Calculated properties

* rhombohedral Mn2TaMoO6 (R3): DFT-HSE06 formation energy per atom -2.24 eV per atom
* orthorhombic LuYO2I2 (Pmma): HSE06+D3 formation energy per atom -2.93 eV per atom
* Ba3MgSi2O8 (P-3m1): DFT-HSE06 formation energy per atom -3.05 eV per atom
* rhombohedral ordered Li2Sr0.5Ca0.5Si (R-3m): r2SCAN+rVV10 formation energy per atom -0.34 eV per atom